First-principles data

Task: estimate the hybrid DFT (HSE06) result for a Pd(i) center in WO3 (P21/c) (remark: a lower state may be missing; a charge may not be stable; this method missed its lab check on levels).
Answer: zero phonon line (electron capture at charge +4) 1.65 eV, relaxation energy (electron capture at charge +4) 1.15 eV, mean phonon energy (electron capture at charge +4) 58 meV and classical barrier to nonradiative capture (electron capture at charge +4) 0.06 eV

Task: estimate the binary-encounter-Bethe (BEB) theory on G0W0 levels//ωB97X-D3(BJ) result for gaseous CF3COF (name: trifluoroacetyl fluoride) (remark: not checked against measurements).
Answer: electron energy at the peak of the ionization cross section 117 eV

Q: What does DFT (r2SCAN) give for interstitial H near the SiO2/4H-SiC interfaces on both polar faces (model 3) (0.1 Å into the amorphous SiO2 from interface 2, the C face, (000-1), of 4H-SiC against SiO2, bonded to 1 C at charge +1, bonded to 1 Si at charge -1, Fermi level at the VBM of 4H-SiC, against H2 molecules) (remark: one site in one model; not checked against measurements)?
A: The formation energy (charge +1) is -0.35 eV and the formation energy (charge 0) is 2.22 eV.

Task: estimate the ωB97M-V/C-PCM//B3LYP-D4 result for aqueous Ga-N scission with OH⁻ as the etching species (GaCl2(H2O)-NHGa(OH)2(H2O) cluster for GaN) (extra explicit H2O: 3, etchant: 1 mol/L, reaction type: hydrolysis) (remark: this method missed its lab check; includes the metal's uptake of water; the metal may hold too few waters; forms with a further bridge, which can be much lower, were left out).
Answer: Gibbs energy of the reactant complex relative to the separated reactants (25 °C) -79.1 kJ/mol, Gibbs energy of the transition state relative to the separated reactants (Ga-N breaks, 25 °C) -25.6 kJ/mol and Gibbs energy of the product complex relative to the separated reactants (25 °C) -87.8 kJ/mol

Q: What does DFT (r2SCAN) give for Zn2SnO4 (P4122) with W/(W+Zn) = 3.12% (7.7×10²⁰ cm⁻³) (r2SCAN cell dimensions of the dopant-free crystal, periodic neutral dopants on 6-coordinate sites with O ligands, local point group 2, spin-orbit effects excluded) (remark: the same calculation in HSE06 missed its lab check)?
A: The computed change in the band gap on doping (between the host-like band edges) is -0.013 eV.

Task: estimate the HSE06 ΔSCF on r2SCAN geometries result for a Zn atom (neighbours O at 1.87, 1.88 and 1.88 Å; nearest metal Zn at 2.99 Å; 2.47 Å from the defect) at an O vacancy (charge +2; the missing O was bonded to 4 Zn; nearest metals Zn at 1.9 Å, Zn at 2.0 Å, Zn at 2.2 Å, Zn at 2.5 Å and Zn at 3.4 Å) in amorphous oxide with a metal composition of In:Ga:Zn = 1:1:4 (remark: not checked against measurements; a learned potential made the glass; includes a lasting rearrangement of the glass; without the cell's charged background, about 0.2 eV higher per unit of positive charge).
Answer: core-level Zn 2p binding-energy shift (relative to its element's mean in the defect-free film) 0.81 eV

Task: estimate the LDA on r2SCAN+rVV10 geometries result for a ferroelectric Pca2_1 Hf0.5Zr0.5O2(001) film sandwiched between Ti-terminated TiN(111) electrodes under short-circuit conditions (8 cation planes thick, ordered alloy, rock-salt TiN strained to fit the film, abrupt single-domain model, polarization counted from cubic fluorite, with 1/2 O removed and 1/2 N added for each outermost cation at its top interface) (remark: not checked against measurements; such voltages were far off in lab checks, mostly with the wrong sign).
Answer: built-in voltage (top electron barrier minus bottom, at zero displacement field) 0.13 V

Task: estimate the DFT (r2SCAN) result for Si diffusion within the Σ5 symmetric tilt grain boundary with (210) boundary plane and [001] tilt axis in fcc Al (remark: this method missed its lab check).
Answer: energy of the substitutional Si above the most stable state of Si there 0.00 eV, energy of the pair of substitutional Si and a vacancy on Al sites above the most stable state of Si there 0.42 eV and energy of the Si interstitial or interstitialcy above the most stable state of Si there 0.03 eV